Formula & Symmetry & Case & Functional & Result \\
\hline
monoclinic KInGe$_{2}$O$_{6}$ & C2/c & - & r2SCAN & ΔE$_{f}$ -1.91 eV atom⁻¹ \\
tetragonal TaAs (tantalum arsenide) & I4$_{1}$md & Bi-for-As substitution, 1 out of 18 & PET-OMat-S (machine-learned potential) & substitution energy 3.00 eV \\